α-cristobalite SiO2(101) with 4.9 NH2 per nm², band of the antisymmetric deformation of CH3 bonded to C (mixed with the scissor of CH2 bonded to C and N; antisymmetric deformation of CH3 bonded to N; 7 modes per cell) at the reacting site after the step N-H* + Hf(NEtMe)4 → N-Hf(NEtMe)3* + HNEtMe, 1.6 nm² cell / rev-vdW-DF2 (remark: not checked against measurements; one of several forms of this termination; the product may have lower forms) / IR band intensity per simulation cell (electric field along the surface normal): 5.2 km/mol
otherwise H-passivated Si(001)-(2×1) surface, band of the scissor of GeH2 bonded to two Si (one mode per cell) at the reacting site before the step Cl* + H* → HCl(g) (with both atoms from the first of two neighbouring top atoms that aren't dimerised (SiH-Cl and GeH-H); each site atom also has an outer H), 2.4 nm² cell / r2SCAN+rVV10 (remark: not checked against measurements; this method's intensities are noisy on Si and Ge, and weak ones by twofold or more) / IR band intensity per simulation cell (electric field along the surface normal): 14 km/mol
(0001)-oriented β-Si3N4 with 6.0 NH2 and 6.0 NH surface species per nm², band of the antisymmetric C-H stretch of CH3 bonded to C (4 modes per cell) at the reacting site after the step N-H* + Hf(MeCp)2Me(OMe) → N-Hf(MeCp)2(OMe)* + CH4, 1.5 nm² cell / PBEsol (remark: not checked against measurements; the product may have lower forms) / IR band intensity per simulation cell (electric field along the surface normal): 6.8 km/mol
otherwise H-covered Ge(110), band of the Si-C stretch of CH3 bonded to Si (mixed with the wag of SiH2 bonded to C and Ge; one mode per cell) at the reacting site after the step SiH3CH3(g) → SiH2CH3* + H* (at two bonded surface atoms (bare Ge and bare Ge)), 1.4 nm² cell / PBEsol (remark: not checked against measurements; the product may have lower forms) / IR band intensity per simulation cell (electric field along the surface normal): 17 km/mol
hydroxyl-terminated monoclinic HfO2(-111) with 2.3 terminal and 2.3 bridged OH per nm², band of the antisymmetric C-H stretch of CH3 bonded to Si (6 modes per cell) at the reacting site after the step O-H* + SiMe3(NMe2) → O-SiMe3* + HNMe2, 1.3 nm² cell / PBEsol (remark: not checked against measurements; the product may have lower forms) / IR band intensity per simulation cell (electric field along the surface normal): 7.8 km/mol
amorphous Al2O3 with 7.2 OH per nm², band of the antisymmetric deformation of CH3 bonded to Si (6 modes per cell) at the reacting site after the step O-H* + SiMe3(NMe2) → O-SiMe3* + HNMe2, 1.1 nm² cell / PBEsol (remark: not checked against measurements; one small patch, and a learned potential made the glass; the product may have lower forms) / IR band intensity per simulation cell (electric field along the surface normal): 3.7 km/mol
clean Si0.75Ge0.25(001)-2×1, band of the Ge-H stretch of GeH3 bonded to Si (one mode per cell) at the reacting site after the step GeH4(g) → GeH3* + H* (at the two atoms of one dimer (bare Si and bare Si)), 2.4 nm² cell / PBEsol (remark: not checked against measurements; the product may have lower forms) / IR band intensity per simulation cell (electric field along the surface normal): 18 km/mol
bare AlN(10-10), band of the antisymmetric N-C stretch of CH3 bonded to N (mixed with the skeletal bend at Al bonded to four N; one mode per cell) at the reacting site after the step SiMe3(NMe2) → SiMe3* + NMe2*, 0.9 nm² cell / r2SCAN+rVV10 (remark: not checked against measurements; the product may have lower forms) / IR band intensity per simulation cell (electric field along the surface normal): 0.3 km/mol